Calculated properties

DFT-r2SCAN predicts that monoclinic Ge3Si3N8 (Cc, No. 9) ((001)-plane biaxial strain: +1.5%, cell clamped out of plane) (remark: doubtful) has a hole mass (harmonic mean over directions) of 1.461 m_e.
HSE06@PBE predicts that wurtzite GaN (P63mc) (-1% biaxial strain in the (0001) plane) has a calculated band gap of 3.3 eV. Experimentally, unstrained GaN (P63mc) has a band gap of 3.39 eV (bulk).
DFT-PBE gives rhombohedral MgZnO2 (R-3m, No. 166) (sheared by +1.2% between the [11-20] and [1-100] axes) a hole mass (harmonic mean over directions) of 1.244 m_e, an energy relative to the unstrained cell of 0.415 meV/atom and a shear stress of 1.128 GPa.
DFT-PBEsol gives ScIn2Al3N6 (P3m1) a volume of 13 Å³ per atom.